DFT results

We ran HISS on Y on the Mg site (Y_Mg) in huanzalaite (magnesium tungsten oxide) (substitution level 1/4) (remark: doubtful: differences from other cells or methods may come from unequal k-meshes, smearings or other settings) and found that its largest spin moment on one atom is 0.469 μB.
When a neutral F interstitial in In8Se7S in P3m1 (48-atom cell, from the pure elements) is calculated with HSE06+D3(BJ) (remark: doubtful: it includes the strain energy of another functional's geometry), the defect formation energy is -2.1 eV.